First-principles data

Crystal; Space group; Case; Method; Remark; Result
MoO2Br2 adsorbed on Si-terminated tetragonal MoSi2(112) precovered with 5.6 I per nm²; -; 1.24 nm² cell; optB88-vdW//rev-vdW-DF2; "the same calculation in rev-vdW-DF2 missed its lab check on clean surfaces; the surface itself rearranges; the layer rearranges into a higher form than its reference, and a lower one may exist; an adsorbed state may be short-lived; the search may have missed a lower arrangement of the layer"; ΔΔE_ads vs. clean surface (positive = weaker binding) 0.61 eV
cubic InP; #216; Pt_{In} center, net spin 2 μB at charge +1 and 3 μB at charge 0; DD-r²SCAN; "the spin is unsure; such values missed their lab check"; "Franck–Condon energy E_FC in final charge state +1, from the ground-state geometry of initial charge state 0 0.12 eV; Huang-Rhys parameter for charge state +1, from the relaxed geometry of charge state 0 7.4; effective phonon energy at charge +1, +1/0 configuration coordinate 13 meV; Franck–Condon energy E_FC in final charge state 0, from the ground-state geometry of initial charge state +1 0.14 eV; Huang-Rhys parameter for charge state 0, from the relaxed geometry of charge state +1 8.1; effective phonon energy at charge 0, +1/0 configuration coordinate 15 meV"
splitting of surface-bound SiH3CH3 into adsorbed SiH2CH3 and one hydrogen adatom on the silicon-terminated (110) face of Mo3Si precovered with 17.7 fluorine atoms per square nanometer; -; 1.35 nm² cell; optB88-vdW//rev-vdW-DF2; "the same calculation in rev-vdW-DF2 missed its lab check on clean surfaces' barriers; the surface itself rearranges; the layer rearranges into a higher form than its reference, and a lower one may exist; an adsorbed state may be short-lived"; reverse barrier referenced to the products adsorbed separately 1.18 eV
cubic BAs; F-43m; Ti on B's site, net spin 0 μB at charge +1 and 1 μB at charge 0, in a metastable form at charge +1; DFT-r2SCAN; this method missed its lab check; "(+/0) charge transition level above the VBM 0.22 eV; (+/0) charge transition level below the CBM 1.15 eV"
α-Al2O3; #167; Mg_{Al}-N_{O} complex, charge +3, spin 1/2, about C1 symmetry, nucleus: O with 1 N at 1.35 Å and 3 Al at 1.97 to 2.15 Å, 1.35 Å from the atom with the most spin; PBEsol on HSE06 geometries; -; "isotropic ¹⁷O hyperfine constant A_iso -5.17 MHz; ¹⁷O dipolar hyperfine coupling T (A∥ = a_iso + 2T) -19.7 MHz; oxygen-17 quadrupole coupling constant (QCC) -11.4 MHz; ∫(ρ↑ − ρ↓) dV over the atom's Voronoi cell 0.107 electrons"
amorphous In-Zn oxide (In:Zn = 1:1); -; "O atom (bonded to 2 In and 2 Zn; 2.68 Å from the defect) at interstitial H (charge -1; as H on metal; nearest metals In at 1.9 Å, In at 2.0 Å, In at 2.6 Å, In at 3.2 Å and In at 3.5 Å)"; HSE06 on r²SCAN geometries; "such values missed their lab check; a learned potential made the glass; usually not the lowest form at this charge"; C_Q(¹⁷O) 2.92 MHz
hafnon (HfSiO4); -; Si_{Hf}-V_{Hf} complex, charge -1, spin 1/2, about C1 symmetry, nucleus: Si with 4 O at 1.62 to 1.63 Å, 3.49 Å from the atom with the most spin; PBEsol on HSE06 geometries; -; ∫(ρ↑ − ρ↓) dV over the atom's Voronoi cell 0.000 electrons
bare Ir(111); -; "surface Ir atom (bonded to 9 Ir, and to Al of the adsorbate; level with the adsorbate-free surface's top heavy atom) beside the adsorbed product of the step AlHMe2 → AlMe2* + H*, coverage 0.98 per nm²"; r²SCAN on r²SCAN+rVV10 geometries; the product may have lower forms; "ground-state QTAIM charge of Ir -0.53 e; final-state partial charge on Ir from Bader analysis, including the charge of the core hole -0.63 e"
Si(110), with one H on each top Si atom; -; etch step (*Si)(*SiH)2SiH + Br(g) → (*Si)(*SiH)2Si• + HBr(g) (Br• taking H), 1.25 nm² cell; HSE06-D3(BJ)//r²SCAN+rVV10 with a ωB97M-V cluster correction; "not checked against measurements; without the halogen atom's spin-orbit coupling"; "net energy change from isolated reactants to isolated products -0.32 eV; energy of the adsorbed products relative to the separated reactants -0.48 eV"
chlorine incorporated in place of oxygen in a low-density amorphous InGaZnO4 network (mass density 5.24 g/cm³); -; mean over sites; HISS; "a learned potential made the glass; not checked against measurements"; Fermi level, counted upwards from the conduction band minimum, at which the ion takes two electrons and parts into a neutral O vacancy and a distant ion (charge +1) 0.21 eV
zinc-blende ZnS; F-43m; Ge on Zn's site, net spin 0 μB at charge +2 and 1 μB at charge +1; HISS; such values missed their lab check; "luminescence band width at 0 K for capture of an electron by the defect with charge +2 0.41 eV; PL band width W(0 K) for hole capture by the +1 state 0.39 eV"
amorphous oxide of In and Zn in the atomic ratio 2:1; -; Zn atom (bonded to 4 O at 1.91 to 2.07 Å), defect-free, quenched sample 4; DFT-r2SCAN; "such values missed their lab check; a learned potential made the glass"; "zinc-67 quadrupolar coupling C_Q -23.6 MHz; quadrupolar asymmetry 0.74"
CH3 on F-precovered Ru(0001) (11.8 F/nm²); -; 1.02 nm² cell; r²SCAN+rVV10//rev-vdW-DF2; the same calculation in rev-vdW-DF2 missed its lab check on clean surfaces; "adsorbate binding energy (negative = attractive) -1.54 eV; ΔΔE_ads vs. clean surface (positive = weaker binding) 0.93 eV"
hydrolytic cleavage of the silicon–nitrogen bond of the SiCN model compound SiF3-NHCH3 by H3O⁺ in aqueous acid; -; 3 further explicit waters, etchant at 1 mol/L, associative path; ωB97M-V/SMD//B3LYP-D4; "this method missed its lab check; the change with temperature is unreliable; probably too high, as the hydronium must stay beside the bond; ωB97M-V's Si-N barriers are far below those from measured etch rates"; "free energy of activation ΔG_act (80 °C, max. rise from reactants or any prior minimum, even off-path) 64.8 kJ/mol; base-10 logarithm of the per-bond Eyring rate in s⁻¹ at 80 °C and an etchant concentration of 1 mol L⁻¹ 3.3; free energy of activation ΔG_act (160 °C, max. rise from reactants or any prior minimum, even off-path) 69.7 kJ/mol; base-10 logarithm of the per-bond Eyring rate in s⁻¹ at 160 °C and an etchant concentration of 1 mol L⁻¹ 4.5"
Mo(110), with half a layer of O in threefold hollows (2×1), then modified (added Cl: 7.2 per nm²); -; recoil ejection of Cl from the surface, kick along the outward normal to the Cl atom, which has 3 Cl-Mo bonds to the surface and is outermost, 1.12 nm² cell at 0 K; RPBE on r²SCAN geometries; the same calculation in r2SCAN missed its lab check on differences between elements' cohesive energies; rigid dissociation energy for loss of neutral Cl (no atoms relaxed) 2.45 eV
amorphous oxide of Ga and Zn in the atomic ratio 1:5; -; "Ga atom (bonded to 4 O; 3.84 Å from the defect) at interstitial H (charge -1; as H on metal; nearest metals Zn at 1.7 Å, Zn at 2.0 Å, Zn at 2.4 Å, Zn at 2.5 Å and Zn at 2.9 Å)"; DFT-r2SCAN; "not checked against measurements; a learned potential made the glass; usually not the lowest form at this charge; without the cell's charged background, about 0.2 eV higher per unit of positive charge; with the core hole its sign may differ"; "Ga 1s binding energy shift in the initial-state approximation, relative to the Ga mean in the pristine film -0.10 eV; initial-state gallium 1s core-electron binding energy minus that of the same atom without the defect 0.06 eV"
Si3H8* scission to SiH3SiH2SiH2* + H* on Si-terminated RhSi (011) (MnP structure type, axis convention b < a < c) precovered by 8.8 Cl nm⁻²; -; 1.58 nm² cell; r²SCAN+rVV10//rev-vdW-DF2; not checked against measurements; reaction energy with each species adsorbed separately -1.63 eV
non-crystalline In–Ga–Zn oxide with [In]:[Ga]:[Zn] = 2:3:1; -; O atom (bonded to 2 Ga and 1 Zn at 1.83 to 2.09 Å), defect-free, quenched sample 7; DFT-r2SCAN; "such values missed their lab check; a learned potential made the glass"; "C_Q(¹⁷O) 5.14 MHz; quadrupolar asymmetry 0.87"
amorphous In-Ga-Zn oxide (In:Ga:Zn = 1:1:2); -; "O atom (bonded to 2 In and 1 Zn; 3.42 Å from the defect) at an O vacancy holding one H (charge +1; as H on metal; the missing O was bonded to 2 In and 2 Zn; nearest metals Zn at 1.7 Å, In at 2.2 Å, In at 2.5 Å, Zn at 2.7 Å and Ga at 3.2 Å)"; HSE06 on r²SCAN geometries; "such values missed their lab check; a learned potential made the glass"; C_Q(¹⁷O) 3.86 MHz
a regular Si-Si bond with added N near the interface of SiO2 on Si0.75Ge0.25(001) strained to Si; -; 1.6 Å into the Si0.75Ge0.25 from interface 1; DFT-HSE06; "one site in one model; shallow levels aren't counted; the defect moves or rebonds away from this site; its rebonding leaves an atom further out short of a bond"; "stable charge state at the VBM of Si0.75Ge0.25 1 e; stable charge state for the Fermi level at the Si0.75Ge0.25 conduction band minimum -1 e"
bare rutile SnO2(110); -; ordered monolayer of the phosphonic acid C2H7O3P (R-PO(OH)2 → RPO3H* + H*, R = ethyl, H* on a surface anion), 2.33 molecules per nm², 1 per cell; rev-vdW-DF2; "sensitive to the slab's thickness; protons moved, so the layer isn't quite the equation's product"; "mean number of adsorbate–substrate bonds 2 per molecule; average distance from the adsorbate's O to the surface Sn atoms it is bonded to 2.07 Å"
amorphous Si2N2O with surface densities of 1.7 NH2, 3.4 OH and 3.4 NH per nm²; -; "surface Si atom (bonded to O and 2 N, and to C of the adsorbate; 2.0 Å below the adsorbate-free surface's top heavy atom) beside reacted CF2 (inserted into a surface Si-N bond), coverage 0.85 per nm²"; PBEsol ΔSCF on r²SCAN+rVV10 geometries; "its lab check passed, but had no case like this; one small patch, and a learned potential made the glass; the surface is metastable, as it has a lower form; other products may be lower"; "Si 2p3/2 binding energy (referenced to the vacuum level of the adsorbate-free surface, calibrated to one measured line) 106.47 eV; Si 2p3/2 CLS relative to the substrate component 0.01 eV"
slab model of the antipolar orthorhombic Pbca ZrO2 (100) surface (free-standing, 6 cation layers); -; indexed on a 10.1 × 5.3 × 5.1 Å cell, with 2 HCl taken up on each face per 27 Å² cell; r²SCAN on r²SCAN+rVV10 geometries; "not checked against measurements; the bare film is only metastable"; energy of adsorption on the initially bare film, per HCl (negative when energetically favoured) -1.786 eV
interstitial O2 molecule in amorphous In-Ga-Zn oxide (In:Ga:Zn = 1:4:1); -; mean over sites beside voids, Fermi level at the conduction band minimum, against O2 gas; DFT-HSE06; "a learned potential made the glass; not checked against measurements, and a related check on crystals missed; without dispersion"; "formation energy of the defect in the 0 charge state 1.23 eV; formation energy of the defect in the -1 charge state 0.39 eV; formation energy of the defect in the -2 charge state -0.31 eV"
the reaction Al(CH3)2Cl* → Al(CH3)Cl* + CH3* on Al/Co-terminated CoAl(110) precovered with 6.6 CH3 per nm²; -; 0.91 nm² cell; rev-vdW-DF2; "the barrier may be too high, as the path starts above the reactants' lowest state; the saddle has no imaginary mode on a rigid slab"; "stretched Al-C bond length in the TS geometry (bond breaking) 3.03 Å; Bader charge on the adsorbate in the transition state (net) -0.17 e; zero-point energy contribution to the forward activation barrier -0.01 eV"
reaction of gaseous SiH2(CH3)(N(CH3)2) with AlH3 to give SiH3N(CH3)2 and AlH2(CH3); -; -; ωB97M-V//ωB97X-D3(BJ); not checked against measurements; ΔH‡ (298 K, singlet path, vs. separated reactants) 55.9 kJ/mol
ZrSiO4; I41/amd; vacancy of O, net spin 1 μB at charge -1 and 0 μB at charge -2, in a metastable form at charge -1; DD-r²SCAN; "the spin is unsure; a lower electronic state was found"; "ΔQ in the one-dimensional configuration coordinate diagram (-1/-2) 2.71 amu^½ Å; max. atomic displacement, -1/-2 0.25 Å"
gas-phase ligand-exchange TS for Sn(C2H5)(CH3)3 + Zn(C2H5)2 → Sn(C2H5)2(CH3)2 + Zn(C2H5)(CH3); -; singlet path; ωB97X-D3(BJ); -; "forming Zn–C bond length 2.11 Å; Mayer bond order (MBO) of the Zn–C bond being formed 0.67"
amorphous oxide of Ga and Zn in the atomic ratio 1:2; -; Zn atom (bonded to 4 O at 1.93 to 2.02 Å), defect-free, quenched sample 7; DFT-r2SCAN; "such values missed their lab check; a learned potential made the glass"; "zinc-67 quadrupolar coupling C_Q -14.4 MHz; quadrupolar asymmetry 0.20"
A-type La2O3; -; Bi_{La} center, net spin 1 μB at charge -1 and 0 μB at charge -2; DFT-HSE06; "one charge is never the lowest (negative U); the same atoms are lower as another defect; the host also self-traps holes; such barriers missed their lab check, and real ones can be far lower"; "hole capture barrier E_b (classical, CCD, initial charge state q = -2) 2.31 eV; Marcus barrier for valence-band hole capture by the -2 charge state 1.37 eV"
(101) face of α-cristobalite SiO2 bearing 2.4 –OSi(CH3)3 and 2.4 –OH groups per square nanometer; -; "band of the rock of CH3 bonded to Si (mixed with the antisymmetric Si-C stretch of CH3 bonded to Si; the 3rd highest in wavenumber of 3 such; 2 modes per cell) at the reacting site after the step O-H* + SiMe3(NMe2) → O-SiMe3* + HNMe2, 1.6 nm² cell"; r²SCAN+rVV10; "such values missed their lab check in r2SCAN+rVV10; one of several forms of this termination; the product may have lower forms; less sure, as it couples to atoms that were held"; "intensity-weighted harmonic frequency ΣI_iω_i/ΣI_i 677 cm⁻¹; harmonic band position after H → D exchange 519 cm⁻¹"
gaseous Zr(NMe2)3(OSiH3)⁺; -; doublet, cation of: tris(dimethylamido)(siloxo)zirconium; ωB97X-D3(BJ); -; "highest Hirshfeld spin population of any NMe2 group 0.92; Hirshfeld spin population on the siloxo ligand 0.00"